Simulation summary

Crystal & Space group & Functional & Volume [Å³ per atom] \\
\hline
Cd$_{2}$Hg$_{3}$STe$_{4}$ & Cm & N12 & 33.0 \\